{"compound": "Al2TiZr", "space_group": "P4/mmm, no. 123", "method": "r2SCAN", "EFG tensor eigenvalue V_zz for Zr [×10²¹ V/m²]": 2.68, "η of the EFG at Zr": 0.00, "size of the Zr NMR quadrupolar coupling C_Q [MHz]": 11.4, "highest Zr NQR frequency [MHz]": 3.43, "EFG tensor eigenvalue V_zz for Ti [×10²¹ V/m²]": 2.84, "η of the EFG at Ti": 0.00}